* bare (110) surface of rutile TiO2, reaction Ti(acac)3* + Hacac(g) → Ti(acac)4* + H* (on O) at a top Ti atom (originally bonded to 5 O), 1.15 nm² surface cell: RPBE//r2SCAN+rVV10 (remark: not checked against measurements; a state may be metastable; crowded by its periodic images; sensitive to the slab's thickness) reaction energy of ligand uptake 1.45 eV
* alpha-quartz silicon(IV) oxide, Hg-for-Si substitution, total magnetic moment 0 μB for q = 0 and 1 μB for q = -1, metastable configuration at q = 0: DFT-HSE06 (remark: a lower electronic state was found; such values missed their lab check) full width at half maximum of the emission band at 0 K for electron capture at charge 0 0.49 eV, 0 K emission peak width (FWHM) for capture of a VBM hole by the -1 charge state 0.49 eV
* bond scission of adsorbed CCHCH(O)CH2CC that gives CCCH2CH(O)CC* and H* on tungsten (110): rev-vdW-DF2 stretched C-H bond length in the TS geometry (bond breaking) 1.55 Å, magnitude of the imaginary vibrational wavenumber at the saddle point, slab kept rigid 858 cm⁻¹, q_ads(TS), net Bader charge -3.07 e, ΔE_ZPE‡ for the forward reaction -0.15 eV
* O interstitial near the amorphous Al2O3/amorphous InGaZnO4 interface, 0.5 Å from interface 1 in a-InGaZnO4, bonded to 1 O for q = +2 and to 2 Ga + 1 Zn for q = -2: HISS (remark: one site in one model; a metastable level in HSE06; includes a wider rearrangement of the stack; the defect moves or rebonds away from this site; the same calculation in HSE06 missed its lab check) 0/-1 CTL referenced to the VBM of amorphous InGaZnO4 2.54 eV
* loss of F⁺ from gas-phase PbF3⁺ leaving neutral PbF2: ωB97M-V//ωB97X-D3(BJ) (remark: not checked against measurements) dissociation energy (T = 0 K) 7.99 eV
* amorphous HfO2 slab terminated by 6.7 F per nm², reaction BuSH → SBu* + H* (by S-H scission; BuSH = butanethiol), 1.19 nm² supercell: r2SCAN+rVV10 (remark: not checked against measurements; one patch of a glass that a learned potential made; the slab has a lower form) reaction energy from the separated reactants to the adsorbed products -0.60 eV
* beta-carborundum, Fe interstitial, neutral charge state, spin moment 2 μB, defect density 1×10²⁰ cm⁻³: PBEsol (partly with r2SCAN force constants) + T-matrix and Boltzmann transport (remark: the same calculation in r2SCAN missed its lab check; leaves out scattering by the defect's spin or reorientation; may not be converged in the phonon mesh; from a small supercell, whose images affect the defect strongly; the force constants are rough) LTC at room temperature with the defect modelled as massless and altering only the interatomic force constants 274 W/mK
* AlH3Br adsorbed on the Mo(110) surface: rev-vdW-DF2 (remark: this method missed its lab check; a bond is so stretched that an adsorbate may be little more than its pieces; some starts fell apart, so it may be short-lived) formation energy w.r.t. Al(s) + HBr(g) + H2(g) -3.88 eV
* HF-adsorbed fluorinated m-ZrO2(-111) (rearranged, with surface F, 6.0 HF/nm²), 1.33 nm² surface cell: r2SCAN+rVV10 (remark: a rebuilt layer, which a real surface needn't reach) Bader charge state (average net charge) of newly added F attached to 1 Zr -0.68 e, average F–Zr distance for added F with 1 bonded Zr neighbours 1.921 Å
* gas-phase reaction SbCl2(OMe) → SbCl2 + OMe: a collision-limit estimate on CCSD(T)//PBE0-D3(BJ) (remark: not checked against measurements) log10 of an upper bound on the high-pressure rate constant in s⁻¹ at 200 °C -15.4, log10 of an upper bound on the high-pressure rate constant in s⁻¹ at 300 °C -9.5, log10 of an upper bound on the high-pressure rate constant in s⁻¹ at 400 °C -5.3
* non-crystalline In-Zn oxide of metal composition In:Zn = 1:5, Zn atom (bonded to 4 O; 2.61 Å from the defect) at interstitial H (charge -1; as H on metal; nearest metals Zn at 1.7 Å, Zn at 1.9 Å, Zn at 2.3 Å, Zn at 2.6 Å and Zn at 3.1 Å): DFT-r2SCAN (remark: not checked against measurements; a learned potential made the glass; usually not the lowest form at this charge; without the cell's charged background, about 0.2 eV higher per unit of positive charge; with the core hole its sign may differ) initial-state Zn 1s binding energy relative to the average for zinc in the defect-free film 0.37 eV, initial-state chemical shift of the Zn 1s XPS binding energy from the same atom's defect-free value 0.08 eV
* amorphous In-Ga-Zn oxide (In:Ga:Zn = 5:1:6), Ga atom (bonded to 4 O; 3.90 Å from the defect) at interstitial H (charge +1; as a hydroxyl; nearest metals Zn at 2.5 Å, Zn at 2.6 Å, In at 2.7 Å, In at 3.0 Å and Zn at 3.3 Å): HSE06 on r2SCAN geometries (remark: such values missed their lab check; a learned potential made the glass; the sign means little, as η is near 1) ⁷¹Ga quadrupolar coupling constant C_Q 19.4 MHz
* He–Ni pair (neutral atoms, isolated), lowest state found, φ defined by V(r) = (Z_1Z_2e²/4πε_0r)φ(r): scalar-relativistic r2SCAN (remark: not checked against measurements) screening function of the repulsive pair potential at 0.05 Å 0.686, screening function of the repulsive pair potential at 0.07 Å 0.605, screening function of the repulsive pair potential at 0.1 Å 0.508, screening function of the repulsive pair potential at 0.125 Å 0.446, screening function of the repulsive pair potential at 0.15 Å 0.393, screening function of the repulsive pair potential at 0.2 Å 0.306
* elemental silicon-I, B substitutional paired with a Ga substitutional, charge -1, spin 1/2, about C3v symmetry, nucleus: Si with 1 B at 2.05 Å and 3 Si at 2.39 to 2.40 Å, 2.05 Å from the atom with the most spin, mean of 3 alike: DFT-HSE06 (remark: probably depends on the cell's size; rough, as it's sensitive to the k-mesh; the isotropic part lacks core polarization) A_iso(²⁹Si) 10.7 MHz, anisotropic ²⁹Si hyperfine constant b (A∥ = a + 2b) -1.48 MHz
* adsorbed SiClI3 on Si-terminated CoSi2(111): optB88-vdW//rev-vdW-DF2 (remark: the same calculation in rev-vdW-DF2 missed its lab check on binding energies) Gibbs adsorption energy within the harmonic approximation at 200 °C and 10 Pa 0.54 eV, Gibbs adsorption energy within the harmonic approximation at 300 °C and 10 Pa 0.81 eV, Gibbs adsorption energy within the harmonic approximation at 400 °C and 10 Pa 1.07 eV
* gallium monoarsenide [F-43m], Bi_As substitutional defect at a 90° Shockley partial with Ga core, Burgers vector 1/6⟨112⟩, line along ⟨110⟩, glide plane (111), core structure: glide set, with the double-period reconstruction, one defect per 16.0 Å of line: DFT-r2SCAN (remark: this method missed its lab check in Si) binding energy to the dislocation (positive = attractive) at a Fermi level 0.21 eV above the VBM 0.80 eV, binding energy to the dislocation (positive = attractive) at a Fermi level 0.82 eV above the VBM 0.59 eV
* WOCl3 + Cl⁻ channel of DEA to gaseous WOCl4: ωB97M-V//ωB97X-D3(BJ) (remark: not checked against measurements) thermochemical onset at 0 K -0.83 eV
* underdense amorphous InGaZnO4 of density 5.53 g/cm³, O atom (bonded to 2 In and 2 Zn at 1.91 to 2.27 Å), non-defective cell, melt-quench realization 4: LAK on r2SCAN geometries (remark: such values missed their lab check; a learned potential made the glass) NQCC C_Q for ¹⁷O 3.20 MHz
* the gas-phase reaction Al(NMe2)3 + H2S → Al(NMe2)2(SH) + HNMe2: transition-state theory on PBE0-D3(BJ) (remark: not checked against measurements; the reactants first form a complex; the barrier from the reactants' complex may be much higher) log10 of the rate per molecule in s⁻¹ at a co-reactant partial pressure of 100 Pa and 200 °C 5.1, log10 of the rate per molecule in s⁻¹ at a co-reactant partial pressure of 100 Pa and 300 °C 4.7, log10 of the rate per molecule in s⁻¹ at a co-reactant partial pressure of 100 Pa and 400 °C 4.4
* wurtzite aluminium nitride, Mg interstitial, defects of charge +2 at 1×10²⁰ cm⁻³, 300 K, single-mode relaxation time approximation, no scattering by free electrons or holes: PBEsol (partly with r2SCAN force constants) + T-matrix and Boltzmann transport (remark: the same calculation in r2SCAN missed its lab check on dopants that give free carriers; the defect's scattering is probably a little low) frequency below which phonons contribute 50% of κL 3.3 THz, MFP below which phonons contribute 50% of the lattice thermal conductivity 580 nm
* reaction Mo(N(CH3)2)4* → Mo(CH3NCH2)(N(CH3)2)3* + H* on Si-terminated tetragonal MoSi2(112) precovered with 15.7 Si per nm², surface cell area 1.65 nm²: rev-vdW-DF2 (remark: this method missed its lab check on clean surfaces' barriers; the surface itself rearranges; the layer rearranges into a lower form than its reference; an adsorbed state may be short-lived; the barrier may be too high, as the path starts above the reactants' lowest state; the search may have missed a lower arrangement of the layer; the layer is metastable) activation energy from the adsorbed reactant 1.30 eV
* gaseous SiCl3(OSiH3), name: trichloro(siloxy)silane: ωB97M-V//ωB97X-D3(BJ) Cl(3p) character of the attached electron's orbital at the anion's equilibrium geometry 38 %, Si(3s) character of the attached electron's orbital at the anion's equilibrium geometry 29 %, Si(3p) character of the attached electron's orbital at the anion's equilibrium geometry 25 %, fraction of the excess-electron orbital not spanned by the occupied free-atom shells at the anion equilibrium geometry 4 %, r_rms of the extra electron's orbital in the relaxed anion 2.1 Å
* I loss from cyclic C(CH2CH3)(SiI3)CHCHCHCH* to cyclic C(CH2CH3)(SiI2)CHCHCHCH* and adsorbed I on Si-terminated NiSi2(111): rev-vdW-DF2 (remark: the barrier may be too low, as DFT didn't follow the whole path) stretched Si-I bond length in the TS geometry (bond breaking) 3.38 Å, magnitude of the imaginary vibrational wavenumber at the saddle point, slab kept rigid 21 cm⁻¹, q_ads(TS), net Bader charge -1.42 e, ΔE_ZPE‡ for the forward reaction -0.04 eV
* dissociative ionization of gaseous Ge(OAc)2 by electron impact to give Ge(OAc), rearranged OAc⁺ and 2 outgoing electrons: PBE0-D3(BJ)//ωB97X-D3(BJ) (remark: not checked against measurements) thermochemical onset at 0 K 11.83 eV